When F on O's site in amorphous InGaZnO4 (cooled at 270 K/ps) (at an O site originally bonded to Ga at 1.88 Å, Ga at 1.91 Å, Zn at 2.09 Å, In at 2.28 Å, Fermi level at the conduction band minimum, against ½F2 and ½O2) is calculated with HSE06 (relaxed in HSE06) (remark: a learned potential made the glass; not checked against measurements; one site in one model; may include the glass's own relaxation), the charged-state formation energy (q = +1) is -0.57 eV.
We ran HSE06-D3(BJ)//r2SCAN+rVV10 on the reaction O-[C3H9Si]* + Ta(NMe2)5 → O-Ta(NMe2)4* + [C3H9Si]NMe2 (Ta(NMe2)5 = pentakis(dimethylamido)tantalum) at a full inhibitor layer of (dimethylamino)trimethylsilane (bound by SiMe3(NMe2) + H* → SiC3H9* + C2H7N; 2.8 per nm²), less one molecule per cell, on OH-terminated amorphous SiO$_2$ (4.1 OH nm⁻²) (lateral cell area: 1.45 nm²) (remark: not checked against measurements; a higher saddle may lie on the way; one patch of a glass that a learned potential made; the slab has a lower form) and found that its ΔE$_{TS}$ (vs. separated reactants) is 2.33 eV and its E$_a$ from the adsorbed state is 3.12 eV.